First-principles data

DFT (r2SCAN) run on NiSi (Pnma), As-O pair (As on Si's site and O off-centre on a vacant Ni site), MnP type structure, 96-site supercell (remark: not checked against measurements; may include binding to the vacancy beside O) finished: binding energy (most stable structure identified, positive for attraction and negative for repulsion) = 0.531 eV
DFT (r2SCAN) run on Ru (P63/mmc), substitutional-interstitial Cu-O pair (Cu on the Ru site), 96-site supercell (remark: not checked against measurements; the interaction reaches far, so further shells and periodic images may matter) finished: binding energy (most stable structure identified, positive for attraction and negative for repulsion) = 0.525 eV
PBEsol on rescaled r2SCAN geometries run on Al (Fm-3m), H-N interstitial pair, 108-site supercell, 2.30 Å apart, sharing 2 host neighbours, H beside 4 Al, N beside 4 Al (remark: not checked against measurements) finished: E_bind (> 0 attractive, < 0 repulsive) = 0.131 eV
RPBE on rescaled r2SCAN geometries run on Mo (Im-3m), substitutional-interstitial Mg-O pair (Mg on the Mo site), 108-site supercell, 1.84 Å apart, sharing 4 host neighbours, O beside 5 Mo (remark: not checked against measurements; the interaction reaches far, so further shells and periodic images may matter) finished: E_bind (> 0 attractive, < 0 repulsive) = 1.123 eV
rev-vdW-DF2 on r2SCAN+rVV10 geometries run on Ca/1H-WS2 free-standing monolayer with two adjacent top-face S monovacancies (one Ca atom) (remark: the same calculation in r2SCAN+rVV10 missed its lab check; at its deepest site the atom has taken the place of one S, which it pushed off) finished: binding strength at the deepest site, measured from the isolated atom (positive if bound) = 3.50 eV, ΔE at the most stable site, relative to an adatom on the defect-free sheet = -2.64 eV
PBEsol on rescaled r2SCAN geometries run on Ir (Fm-3m), chlorine-oxygen complex with each atom occupying its own iridium vacancy in an off-centre position, 108-site supercell (remark: the same calculation in r2SCAN missed its lab check on indium's pairs in Cu and Ag; may include binding to the vacancies beside the guests; the two sharing one site, which wasn't tried, may be lower; the interaction reaches far, so further shells and periodic images may matter) finished: binding energy (most stable structure identified, positive for attraction and negative for repulsion) = 1.740 eV
PBEsol on rescaled r2SCAN geometries run on RuAl (Pm-3m), Cu-O pair (Cu on Ru's site and interstitial O), CsCl type structure, 108-site supercell, 2.31 Å apart, sharing no host neighbours, O beside 2 Al and 1 Ru (remark: not checked against measurements; the interaction reaches far, so further shells and periodic images may matter) finished: E_bind (> 0 attractive, < 0 repulsive) = 0.075 eV
r2SCAN+rVV10 run on single Cs atom on unsupported 1H-phase MoTe2 monolayer with one Mo atom removed (remark: this method missed its lab check) finished: binding strength at the deepest site, measured from the isolated atom (positive if bound) = 2.69 eV, saddle-point energy for permeation relative to the free atom = 1.50 eV, relative energy of the deepest site (zero: Cs atom in its bulk) = -1.91 eV, formation energy of the pass-through transition state, referenced to bulk Cs = 2.28 eV, ΔE at the most stable site, relative to an adatom on the defect-free sheet = -0.97 eV, transition-state energy for passing through the sheet, relative to an adatom on the pristine sheet = 3.22 eV
HSE06+rVV10 on r2SCAN+rVV10 geometries run on Zn adatom on a free-standing 1T-PtS2 monolayer containing a single top-layer S vacancy (remark: the same calculation in r2SCAN+rVV10 missed its lab check) finished: binding strength at the deepest site, measured from the isolated atom (positive if bound) = 1.67 eV, saddle-point energy for permeation relative to the free atom = 0.45 eV
RPBE on rescaled r2SCAN geometries run on Cu (Fm-3m), Co-C pair (Co on Cu's site and interstitial C), 108-site supercell, 4.03 Å apart, sharing 1 host neighbour, C beside 6 Cu (remark: not checked against measurements) finished: E_bind (> 0 attractive, < 0 repulsive) = 0.022 eV
RPBE on rescaled r2SCAN geometries run on Co (Fm-3m), substitutional-interstitial Ti-N pair (Ti on the Co site), 108-site supercell, 1.93 Å apart, sharing 4 host neighbours, N beside 5 Co (remark: not checked against measurements) finished: E_bind (> 0 attractive, < 0 repulsive) = 0.372 eV
RPBE-D3(0) on r2SCAN+rVV10 geometries run on Si/1H-WS2 (one Si atom, pristine free-standing monolayer) (remark: barely checked against measurements; a lower state that displaces an atom of the sheet isn't counted) finished: BE at the most stable site (vs. gas-phase atom, positive if bound) = 1.41 eV